{"formula": "CoRh(112̄0)", "sg": "P6̄m2", "case": "5.3-Å-thick slab", "xc": "PBE", "average nearest-neighbor distance [Å]": 2.470, "film thickness (nucleus to nucleus) [Å]": 4.036, "minimum interatomic distance [Å]": 2.416}